Calculated properties

| Formula | Space group | System | Method | CBM depth below vacuum [eV] |
|---|---|---|---|---|
| monoclinic BaUTiO6(001) slab | P21/c, #14 | top layer O, then O and U, from the bulk band edges | DFT (r2SCAN) | 3.74 |
| orthorhombic AsO2(001) slab | Pnma, #62 | top layer 2 O (out of AsO2), then As, As (out of AsO2), 2 O, 2 O, AsO2, As, As and AsO2, from the bulk band edges | r2SCAN+rVV10 | 3.30 |
| CaPdF4 | I4/mcm | (112) surface, ending in F over 2 F, from the bulk band edges | hybrid DFT (HSE06) | 3.80 |
| monoclinic La2Si3O9(11-2) slab | C2/m, #12 | top layer O, then O and 2 O, from the bulk band edges | DFT (r2SCAN) | 2.10 |